Simulation summary

SbTaCl8 [P2] by LDA (remark: doubtful: it includes the strain energy of another functional's geometry) -> formation energy from the elements -1.3 eV/atom
Ti6InAlC2 [P4/mmm] by PBE -> formation energy from the elements -0.6 eV/atom
NbTe4 [#124] by MACE-MPA-0 (machine-learned potential) -> formation energy from the elements -0.4 eV/atom
MgZn2O3 [#156] by PBEsol -> formation energy from the elements -1.8 eV/atom
Ag3Cu3Sn2 [#25] by revTPSS (remark: doubtful: it includes the strain energy of another functional's geometry) -> formation energy from the elements 0.0 eV/atom
ordered Ni2In0.5Ga0.5 [#187] by MACE-MPA-0 (machine-learned potential) -> formation energy from the elements -0.1 eV/atom
TiNb7N8 [#47] by PBEsol -> formation energy from the elements -1.3 eV/atom
Be2MnCo [#225] by LDA (remark: doubtful: it includes the strain energy of another functional's geometry) -> formation energy from the elements -0.2 eV/atom
Heusler LiIrGa2 by MACE-MPA-0 (machine-learned potential) -> formation energy from the elements -0.5 eV/atom
Ru3NiSi8 [R-3m] by PBEsol -> formation energy from the elements -0.4 eV/atom
AuCuI2 [#160] by PET-OMat-S (machine-learned potential) -> formation energy from the elements -0.1 eV/atom
C3Si5 [#156] by PW91 (remark: doubtful: it includes the strain energy of another functional's geometry) -> formation energy from the elements 0.2 eV/atom
Sc3TaO7 [#65] by MACE-MPA-0+D3(BJ) (machine-learned potential) -> formation energy from the elements -3.4 eV/atom
ScPb2NbO6 [Amm2] by PBEsol -> formation energy from the elements -2.4 eV/atom
Ti3MoN2 [#44] by MACE-MPA-0 (machine-learned potential) -> formation energy from the elements -1.1 eV/atom
Pb2BiTaO6 [Amm2] by PBEsol (remark: doubtful: it includes the strain energy of another functional's geometry) -> formation energy from the elements -1.7 eV/atom
Be5ZnO6 [#8] by SevenNet-0+D3(BJ) (machine-learned potential) -> formation energy from the elements -2.5 eV/atom
PbGe3Se2Te2 [#12] by PBE (remark: doubtful: it includes the strain energy of another functional's geometry) -> formation energy from the elements -0.2 eV/atom
La2HgGeO6 [#123] by WC -> formation energy from the elements -2.0 eV/atom
Ag5AsS4 [Cmc21] by MACE-MPA-0 (machine-learned potential) -> formation energy from the elements -0.1 eV/atom
CSi2O6 [C222] by PBE -> formation energy from the elements -2.1 eV/atom
Zr2Co2BiSb [#160] by r2SCAN (remark: doubtful: it includes the strain energy of another functional's geometry) -> formation energy from the elements -0.6 eV/atom
rock-salt PbS, R3m starting geometry by PBE -> formation energy from the elements -0.6 eV/atom; vs experimental value: formation enthalpy = -100.4 kJ/mol (298 K)
MgY2C2 [P-6m2] by r2SCAN -> formation energy from the elements 0.0 eV/atom